crystal	symmetry	case	functional	remark	⁶⁹Ga isotropic hyperfine coupling [MHz]	⁶⁹Ga anisotropic hyperfine parameter b (A∥ = a + 2b) [MHz]
wurtzite GaN	P63mc	Nb on Ga's site, charge +1, spin 1/2, about C1 symmetry, nucleus: Ga with 4 N at 1.93 to 1.97 Å, 3.18 Å from the atom with the most spin	DD-PBE0 on HSE06 geometries	the isotropic part lacks core polarization	113	3.62